{"formula": "NbC8(10-12) surface", "sg": "P6/mmm", "xc": "PBEsol", "surface formation energy [J/m^2]": 0.28}
{"formula": "Ti2NbHgB4", "sg": "P-6m2", "case": "spin-orbit: if heavy", "xc": "the Boltzmann equation for a metal (on r2SCAN's electron-phonon coupling, with PBEsol's spin-orbit correction)", "electron-phonon resistivity ρe-ph at T = 300 K [micro-ohm cm]": 17.88, "lowest principal value of ρe-ph at 300 K from r2SCAN with any correction for spin-orbit interaction [micro-ohm cm]": 13.80, "maximum-to-minimum directional resistivity ratio from r2SCAN with any spin-orbit coupling correction": 3.16, "conduction-electron mean free path at 300 K calculated with r2SCAN plus any correction for spin-orbit interaction [nm]": 9.4, "Drude relaxation time at 300 K (r2SCAN, with any spin-orbit correction) [fs]": 19.3, "r2SCAN resistivity of a square wire of width 8 nm at 300 K, including any spin-orbit correction [micro-ohm cm]": 24.2}